First-principles data

| Compound | Symmetry | Theory | Magneto-crystalline anisotropy energy density K_MCA [MJ/m³] | MAE [meV per magnetic atom] | Magnetization due to electron spin [T] |
|---|---|---|---|---|---|
| V2CrNi | P4/mmm | r2SCAN + spin-orbit coupling | -0.091 | -0.0070 | 0.38 |